Computed values

defect antifluorite Li6CoO4 by r²SCAN+U and HSE06 → strongest infrared line 463 cm-1, strongest infrared line's intensity 1427 km/mol, total infrared intensity 5250 km/mol, highest polar longitudinal frequency 747 cm-1
monoclinic Ag2CdSiTe3Se (Cm, monoclinic) by r²SCAN+rVV10 and r²SCAN → strongest infrared line 380 cm-1, strongest infrared line's intensity 323 km/mol, total infrared intensity 1299 km/mol, highest polar longitudinal frequency 390 cm-1
post-aragonite barium carbonate by r2SCAN → strongest infrared line 1384 cm-1, strongest infrared line's intensity 1457 km/mol, total infrared intensity 3477 km/mol, highest polar longitudinal frequency 1536 cm-1
ZnMoO4 (P2/c) by r2SCAN → strongest infrared line 556 cm-1, strongest infrared line's intensity 1929 km/mol, total infrared intensity 6584 km/mol, highest polar longitudinal frequency 899 cm-1
2H-barium manganite (P63/mmc, hexagonal) by r²SCAN+U and HSE06 → strongest infrared line 384 cm-1, strongest infrared line's intensity 2208 km/mol, total infrared intensity 3746 km/mol, highest polar longitudinal frequency 690 cm-1
Hg2P3Cl (C2/c) by r2SCAN → strongest infrared line 113 cm-1, strongest infrared line's intensity 201 km/mol, total infrared intensity 725 km/mol, highest polar longitudinal frequency 441 cm-1
monoclinic Sr2Sn(OH)8 (P21/c, monoclinic) by r2SCAN → strongest infrared line 3027 cm-1, strongest infrared line's intensity 2351 km/mol, total infrared intensity 12492 km/mol, highest polar longitudinal frequency 3768 cm-1
rhombohedral Rb3H6TeO6Cl3 (R-3c, rhombohedral) by r2SCAN → strongest infrared line 3411 cm-1, strongest infrared line's intensity 6071 km/mol, total infrared intensity 13135 km/mol, highest polar longitudinal frequency 3440 cm-1
GaHfSbO6 (P42nm) by r2SCAN → strongest infrared line 410 cm-1, strongest infrared line's intensity 2360 km/mol, total infrared intensity 8257 km/mol, highest polar longitudinal frequency 798 cm-1
GaSbO4 (Cmmm) by r2SCAN → strongest infrared line 445 cm-1, strongest infrared line's intensity 1509 km/mol, total infrared intensity 4477 km/mol, highest polar longitudinal frequency 796 cm-1
hexagonal BaCa3S4 (P63/mmc, hexagonal) by r²SCAN+rVV10 and r²SCAN → strongest infrared line 221 cm-1, strongest infrared line's intensity 1968 km/mol, total infrared intensity 3405 km/mol, highest polar longitudinal frequency 337 cm-1
monoclinic Al4GeO8 (C2/m, monoclinic) by r2SCAN → strongest infrared line 661 cm-1, strongest infrared line's intensity 2112 km/mol, total infrared intensity 9880 km/mol, highest polar longitudinal frequency 947 cm-1
orthorhombic Ag2GeTe3 (Cmc21, orthorhombic) by r²SCAN+rVV10 and r²SCAN → strongest infrared line 182 cm-1, strongest infrared line's intensity 172 km/mol, total infrared intensity 577 km/mol, highest polar longitudinal frequency 240 cm-1
rhombohedral CdIn4P4Se (R3m, rhombohedral) by r²SCAN+rVV10 and r²SCAN → strongest infrared line 301 cm-1, strongest infrared line's intensity 1336 km/mol, total infrared intensity 3426 km/mol, highest polar longitudinal frequency 339 cm-1
rhombohedral SnGe7Te8 (R3m, rhombohedral) by r²SCAN+rVV10 and r²SCAN → strongest infrared line 94 cm-1, strongest infrared line's intensity 7498 km/mol, total infrared intensity 11508 km/mol, highest polar longitudinal frequency 181 cm-1
triclinic PdCrF6 (P-1, triclinic) by r²SCAN+U and HSE06 → strongest infrared line 539 cm-1, strongest infrared line's intensity 831 km/mol, total infrared intensity 2706 km/mol, highest polar longitudinal frequency 654 cm-1